compound	space group	case	theory	N(E) within ~0.4 eV of EF [states/eV per atom]
MgZrPdAg	F-43m, no. 216	neutral vacancy on the magnesium sublattice (V_Mg), 32-atom cell	HSE	0.593
Y8CN3	R-3m, no. 166	tantalum at the yttrium position (Ta_Y) (next to 3 N), 1 in 32	r²SCAN	0.686